MACE-MPA-0 (machine-learned potential) gives V2CrMoPt8 (Fmmm, orthorhombic) (remark: not the ground state) an arithmetic mean of the Voigt and Reuss shear moduli of 112.2 GPa, a VRH Young's modulus of 293.7 GPa, a highest Γ-point phonon frequency of the simulation cell of 212.3 cm-1, a ΔH_mix relative to VMoPt4 (Pmmm) and VCrPt4 (Pmmm) of -7.107 meV/atom, a Hill-averaged Poisson ratio of 0.309 and an aggregate compressional wave velocity VP of 4.912 km/s. PBEsol gives ordered Mg0.4Zn0.6O (I4/mmm, tetragonal) ((001) in-plane biaxial strain of +2%) a lowest zone-center optical phonon frequency (negative if imaginary) of 97.20 cm-1, an average lattice thermal conductivity at 300 K of 8.703 W/(m·K), a lattice contribution to the thermal conductivity normal to the c axis at 300 K of 8.934 W/(m·K) and a κl,avg (300 K, no isotope scattering) of 8.777 W/(m·K). LDA predicts that AlB2-type ScB2 ((0001) in-plane biaxial strain of +0.8%) (remark: without LO-TO splitting) has an ω_max(Γ) of 762 cm-1. r2SCAN predicts that Au5Cu (P-62m, hexagonal) (keeping the Au5Ag lattice) has a ρab (phonon-limited, 300 K) of 6.143 uOhm cm, a phonon resistivity ρph parallel to c at T = 300 K of 7.306 uOhm cm, an electron-phonon coupling parameter of 0.366 and a mean free path of electrons at 300 K of 14.90 nm.